DFT results

Compound & Space group & Theory & Mass that the first step gives off as O2 [%] \\
\hline
Sr12Fe7WO28 & P4mm & r2SCAN+U & 0.3 \\